Simulation summary

r2SCAN+rVV10 gives a free-standing (011) slab of monoclinic (P21/c) HfO2 with 8 cation layers (with 1 × (O added as a peroxide) on each face per 37 Å² cell) (remark: not checked against measurements) a mean bond length of peroxide O bound to 3 cations (at the surface) of 2.30 Å and a mean Bader charge of peroxide O bound to 3 cations (at the surface) of -0.77 e.